When aqueous [Zr(O2)(OH)2(H2O)2] (roughly trigonal prismatic, singlet, ligand bound by 2 O; ligand, in any protonation state: peroxide) is calculated with ωB97M-V/SMD//B3LYP-D4 with no outer waters, the Wiberg bond index (WBI) for Zr–O(ligand) is 0.71, the bond order between zirconium and coordinated OH⁻ from Wiberg analysis is 0.81 and the Wiberg bond index (WBI) of the Zr–water bond is 0.30.